Computed values

When a neutral Pu-on-Pt antisite in PuPt (space group Cmcm) (24-atom cell, Pt-rich) is calculated with GGA-PBEsol, the formation energy is 3.76 eV. We ran DFT-LDA on Zr8Cu (space group I4/mmm) and found that its density of states within about 0.2 eV of the Fermi level is 1.336 states/eV per atom. We ran GGA-PBEsol on Mg12Zn2AlGa (space group P4/mmm, no. 123) and found that its volume is 20.0 Å³/atom. We ran optPBE-vdW on Ti5MoRu4 (space group P4/mmm) and found that its calculated band gap is 0.00 eV. When neutral Te on the Cl site in vacancy-ordered double perovskite cesium hexachlorotellurate(IV) (space group Fm-3m, no. 225) (36-atom host supercell, chemical potentials taken from the elemental phases) is calculated with GGA-PBEsol, the formation energy is 2.80 eV. We ran PET-OMAD-S (machine-learned potential) on Ta2WC3 (space group I4/mmm, no. 139) and found that its volume is 10.7 Å³/atom. We ran GGA-PBEsol on MgPt6Ga (space group P4/mmm, no. 123) and found that its density of states within about 0.4 eV of the Fermi level is 0.652 states/eV per atom. When a neutral Sc-site vacancy (next to 12 Fe, 1 Sc and 3 Ti) in Sc3TiFe8 (space group R3m, no. 160) (36-atom supercell) is calculated with r²SCAN (remark: doubtful), the density of states within about 0.4 eV of the Fermi level is 0.708 states/eV per atom, the spin polarisation near the Fermi level is -42.24 %, the net spin moment of the cell is 42.35 μB and the largest spin moment on one atom is 2.554 μB. We ran BLYP on Ti3Sn (space group Pm-3m) and found that its density of states within about 0.4 eV of the Fermi level is 1.550 states/eV per atom. When Fe3RuP4 (space group C2) is calculated with r²SCAN, the formation energy is -0.16 eV/atom. We ran HSE on a substitutional Ta impurity at the Zr site in Zr2Ti3VC6 (space group P4/mmm, no. 123) (sublattice concentration 1/8) and found that its density of states within about 0.4 eV of the Fermi level is 0.196 states/eV per atom. We ran r²SCAN+D3(BJ) on a nanosheet of PtNb2S6 (space group C2/m, no. 12) (2-layer slab) (remark: doubtful) and found that its work function is 5.70 eV. When a neutral Se-on-Pt antisite in 1T-PtSe2 (space group P-3m1) (27-atom cell, Pt-rich) is calculated with GGA-PBEsol (remark: doubtful: it includes the strain energy of another functional's geometry), the formation energy is 2.02 eV. We ran r²SCAN+rVV10 on Ti3Zn2O (space group P4132, no. 213) and found that its formation energy is -1.18 eV/atom. When a neutral Na vacancy (site 1 of 2) in Na2CdMnCl6 (space group R3) (30-atom cell, from the pure elements) is calculated with GGA-PBEsol, the formation energy is 3.43 eV. We ran GGA-PBEsol on Zr5NO2 (space group C2/c, no. 15) and found that its density of states within about 0.4 eV of the Fermi level is 0.501 states/eV per atom, its shear modulus (Hill average) is 109.8 GPa, its Young's modulus (Hill average) is 275.3 GPa, its Poisson's ratio (Hill average) is 0.254, its longitudinal speed of sound in a polycrystal is 6.841 km/s and its transverse speed of sound in a polycrystal is 3.927 km/s.